Computed values

When Ca₅Te₃O₁₄ in Cmce, No. 64 is calculated with r2SCAN, the highest phonon frequency is 835 cm-1. We ran r2SCAN on La₄Cu₄O₄SeS₃ in P4mm, No. 99 and found that its vibrational free energy (50 K) is 37 meV/atom, its vibrational free energy (100 K) is 33 meV/atom, its vibrational free energy (200 K) is 14 meV/atom, its vibrational free energy (298 K) is -15 meV/atom, its vibrational free energy (600 K) is -144 meV/atom and its vibrational free energy (1000 K) is -374 meV/atom.